compound, symmetry, theory, wave-like tunneling fraction of κL at 300 K from the Boltzmann transport equation with HSE06 [%], anisotropy factor κ_lat(max)/κ_lat(min) at T = 300 K from the BTE with the HSE06 hybrid functional, "phonon thermal conductivity κph at 300 K in the direction of poorest heat conduction, calculated with HSE06 [W/mK]", "mean relative phonon linewidth at 300 K (BTE, HSE06) [%]", mean phonon thermal conductivity at 300 K from Boltzmann transport with the HSE06 hybrid functional [W/mK]
ordered KTe₀.₅S₁.₅, #14, Boltzmann equation in the hybrid HSE06, 28.12, 1.92, 0.361, 5.80, 0.54